DFT results

(111) surface of platinum with 25% of its fcc hollows occupied by oxygen in a 2×2 superstructure, surface O atom (bonded to 3 Pt; level with the surface's top heavy atom; one of 4 alike); r2SCAN+rVV10; O–Pt bond length 2.01 angstrom